Calculated properties

CO2 (P42/mnm), at 1 GPa by LDA -> lowest optical phonon at the zone centre (negative if imaginary) 132.9 cm⁻¹
orthorhombic Ti<sub>4</sub>GeN<sub>2</sub> (#63) by PET-OMat-S (machine-learned potential) -> lowest optical phonon at the zone centre (negative if imaginary) 105.4 cm⁻¹
Sc8Ru2LiZn (I4/mmm) by PET-OMat-S (machine-learned potential) -> lowest optical phonon at the zone centre (negative if imaginary) 77.25 cm⁻¹
orthorhombic Ta<sub>5</sub>VIrSb (#25) by SevenNet-l3i5 (machine-learned potential) -> lowest optical phonon at the zone centre (negative if imaginary) 30.79 cm⁻¹
rhombohedral Hf<sub>3</sub>Mn<sub>4</sub>Al (#166) by PET-OMat-S (machine-learned potential) -> lowest optical phonon at the zone centre (negative if imaginary) 101.3 cm⁻¹
tetragonal ordered Mg<sub>0.4</sub>Cd<sub>0.2</sub>Zn<sub>0.4</sub>O (#119) by SevenNet-0 (machine-learned potential) -> lowest optical phonon at the zone centre (negative if imaginary) 68.56 cm⁻¹
Ti7Ru (I4/mmm) by PET-OMat-S (machine-learned potential) -> lowest optical phonon at the zone centre (negative if imaginary) 43.47 cm⁻¹
rhombohedral Ca<sub>3</sub>CdO<sub>4</sub> (#166) by SevenNet-0 (machine-learned potential) -> lowest optical phonon at the zone centre (negative if imaginary) 49.21 cm⁻¹